Computed values

When trigonal CdZn2S3 in P3m1, #156 (-2.4% uniaxial strain along [1-100]) is calculated with TPSS, the electron effective mass is 0.16 mₑ.
We ran DFT (LDA) on hexagonal K6ZnS4 in P63mc, #186 (-1.5% uniaxial strain along [11-20]) and found that its electron effective mass is 0.33 mₑ.